Calculated properties

formula & system & theory & remark & result \\
\hline
H/Si(001)-(2×1) & band of the Ge-B stretch of BH2 bonded to two Ge (mixed with the skeletal bend at Ge bonded to B, Ge and two Si; the lower in wavenumber of 2 such; one mode per cell) at the reacting site after the step BH3(g) + H* → BH2* + H2(g) (at a surface Ge atom next to Ge), 2.4 nm² cell & r²SCAN+rVV10 & the product may have lower forms & band position (harmonic approximation) 351 1/cm; harmonic wavenumber with deuterium substituted for hydrogen 327 1/cm \\
alpha-quartz silicon dioxide & nitrogen substitutional on oxygen, charge +1, C1 symmetry, local vibrational mode: the only one, an asymmetric Si-N-Si stretch, in a phonon gap & HSE06 at r²SCAN's lattice & its lab check passed, but had no case like this; may lie within the host's longitudinal optical band & harmonic wavenumber ν̃ 874 1/cm \\